First-principles data

In2SbTe4 [R-3m] | rVV10 | E_f -0.19 eV per atom
Hg2ZnTe3 [Imm2] | r2SCAN | density 7.14 g/cm³ | signed distance to the hull of all other phases (positive above) 8 meV per atom | cohesive energy per atom 1.85 eV per atom
HgTl2S4 [I-42m], wavelength: 940, thickness: 800, diameter: 10, bias: 2.8, gap: HSE06, bands: hse06 | a photodiode's simulation (drift-diffusion, with HSE06's gap and carriers and r2SCAN+rVV10's spectrum) | photodetector bandwidth 20.88 GHz | quantum efficiency at a wavelength of 940 nm 95 % | bandwidth × quantum efficiency 19.81 GHz | J_sat 8156.6 A/cm²
BiNaTeSe [R3m], temperature: 900, bands: hse06, carriers: holes, doping: 19 | r2SCAN's bands fitted to HSE06's (with spin-orbit coupling) | HSE06+SOC band gap of the bands used 0.91 eV
Ra3GaN3 [Pnma] | r2SCAN | B_0 31 GPa
Ga3Ta5C [P63/mcm] | r2SCAN | volume 15.1 Å3/atom
Al16Cu12Li [I-43m] | PBEsol | E_f -0.14 eV per atom
RuS2 [Pbca] | r2SCAN | B_0 175 GPa
ζ-dimanganese nitride | r2SCAN | B_0 111 GPa
Nd3SrTe4 [Pm-3m] | PBEsol | volume 31.6 Å3/atom
Sc4MgB4ON2 [P-3m1] | r2SCAN, harmonic | r2SCAN wavenumber of the lowest Γ-point optical phonon (negative when imaginary) 45 cm⁻¹ | highest optical phonon frequency at the Gamma point calculated with r2SCAN without LO/TO splitting 801 cm⁻¹ | r2SCAN minimum phonon frequency ω_min over cell-doubling modes (< 0 if imaginary) 20 cm⁻¹ | frequency of the most unstable phonon mode from r2SCAN (negative, or 0 if all modes are stable) 0 cm⁻¹ | highest r2SCAN phonon frequency 801 cm⁻¹ | phonon DOS centroid (r2SCAN) 430 cm⁻¹
Zn2MgO3 [R3m] | r2SCAN | B_0 141 GPa
VMg3S4 [P63/mmc] | r2SCAN+rVV10 (remark: without scattering by spins) | κ_L along a at 300 K (BTE, r2SCAN) 6.82 W m⁻¹ K⁻¹ | r2SCAN lattice thermal conductivity κ_L in the b direction at 300 K from the phonon Boltzmann equation 6.82 W m⁻¹ K⁻¹ | lattice thermal conductivity κ_L in the c direction at 300 K from the phonon BTE with the r2SCAN functional 9.98 W m⁻¹ K⁻¹ | Tr(κ_L)/3 of the isotopically pure material at 300 K (BTE, r2SCAN functional) 8.13 W m⁻¹ K⁻¹ | LTC in the direction of easiest heat flow at 300 K from the phonon Boltzmann equation at the r2SCAN level 9.98 W m⁻¹ K⁻¹
beta-Al2TiO5 [Cmcm] | r2SCAN | first-step mass uptake from ice 9.9 %
AgGaSi2AsP3 [P1], temperature: 300, grain: 50, mass of: Si, mass: 72.6 | Boltzmann equation in the hybrid HSE06, with Si's mass set to 72.6 | average κ_L at 300 K (HSE06 BTE, one element's mass modified) 16.53 W m⁻¹ K⁻¹ | lattice thermal conductivity along the most conductive direction at 300 K from the Boltzmann transport equation (HSE06, atomic mass of one element changed) 17.48 W m⁻¹ K⁻¹ | lowest directional κ_L at 300 K from the HSE06 phonon Boltzmann transport equation with one element's mass modified 15.42 W m⁻¹ K⁻¹ | ratio of maximum to minimum directional lattice thermal conductivity at 300 K from the Boltzmann transport equation with HSE06 and a modified atomic mass for one element 1.13 | isotopically pure κ_lat at 300 K (orientational average, phonon BTE, HSE06, mass substitution on one element) 16.72 W m⁻¹ K⁻¹ | average fractional linewidth Γ/ω at T = 300 K from the HSE06 phonon BTE with a fictitious mass for one atomic species 0.70 %
OsTh4CSb2 (10-12) surface [P-3m1] | r2SCAN | WF 3.28 eV
Ga2Ba3Ge4 [P-62m] | r2SCAN | volume 27.7 Å3/atom
Cd4TeSe3 [Pmm2] | HSE06 | calculated bandgap 1.28 eV
CuSi2N3 [Cmc21] | r2SCAN | modulus of rigidity (G) 103 GPa | Young's modulus 250 GPa
AuCuAgY3Te6 [P3], temperature: 900, bands: hse06, carriers: holes, doping: 19 | r2SCAN's bands fitted to HSE06's (with spin-orbit coupling) | HSE06+SOC band gap of the bands used 1.11 eV
TiSc5N6 [C2/m] | r2SCAN | E_f -2.15 eV per atom
Zr2Ru4SnGe [P4/mmm], temperature: 300 | r2SCAN+rVV10 (remark: without scattering by electrons) | LTC in the direction of easiest heat flow at 300 K from the phonon Boltzmann equation at the r2SCAN level 17.29 W m⁻¹ K⁻¹ | Tr(κ_L)/3 of the isotopically pure material at 300 K (BTE, r2SCAN functional) 20.88 W m⁻¹ K⁻¹ | κ_L along a at 300 K (BTE, r2SCAN) 17.29 W m⁻¹ K⁻¹ | r2SCAN lattice thermal conductivity κ_L in the b direction at 300 K from the phonon Boltzmann equation 17.29 W m⁻¹ K⁻¹ | lattice thermal conductivity κ_L in the c direction at 300 K from the phonon BTE with the r2SCAN functional 16.93 W m⁻¹ K⁻¹
NiGeO4 [Cmmm] | r2SCAN | E_f -1.27 eV per atom
Ca3AlO [Pm-3m] | PBEsol | B_0 55 GPa